crystal & functional & remark & r_min(Ga–Ga) [Å] & min. Ga–O distance, d_min [Å] & r_min(O–O) [Å] \\
\hline
(201) twin grain boundary of β-Ga2O3 & DFT (r2SCAN) & may depend on the cell's size & 2.98 & 1.81 & 2.47 \\